the aqueous cleavage of the Si-Si bond of SiH2(OH)-SiH2PH2 (a cluster model of phosphorus-doped silicon) by HF (associative pathway, 3 additional explicit waters, etchant concentration 1 mol/L) was studied in ωB97M-V/SMD//B3LYP-D4 (remark: this method missed its lab check), where its ΔE‡_elec(gas) contribution to ΔG‡ (25 °C) equals 44.0 kJ mol⁻¹, its ΔΔG‡_solv (continuum model, 25 °C) equals -16.6 kJ mol⁻¹, its zero-point energy contribution to the Gibbs free energy of activation at 25 °C equals 7.2 kJ mol⁻¹, its thermal enthalpy component of the free energy barrier at 25 °C equals -0.4 kJ mol⁻¹ and its −TΔS‡ at 25 °C equals 48.9 kJ mol⁻¹. A Zn atom (bonded to 4 O; 3.40 Å from the defect) (the higher in shift of 2 such) at interstitial H (charge -1; as a hydroxyl; nearest metals Zn at 2.4 Å, Zn at 2.4 Å, Ga at 2.7 Å, In at 3.0 Å and Zn at 3.4 Å) in amorphous InGaZnO4 of low density (5.24 g/cm³) was studied in r2SCAN meta-GGA (remark: not checked against measurements; a learned potential made the glass; metals trap two of the electrons, and in HSE06 such forms are almost never as stable as charge +1; includes a lasting rearrangement of the glass; without the cell's charged background, about 0.2 eV higher per unit of positive charge; with the core hole its sign may differ), where its initial-state Zn 1s binding energy relative to the average for zinc in the defect-free film equals -0.14 eV and its initial-state Zn 1s core-level binding energy shift relative to the same atom in the defect-free structure equals -0.11 eV.